1. a Ge dangling bond (backed by three Ge) with N in place of the Ge near the interface of GeO2 on Ge(001), 1.4 Å into the Ge from interface 2: HISS (remark: one site in one model; the same calculation in HSE06 missed its lab check) (0/-2) charge transition level above the Ge VBM 0.56 eV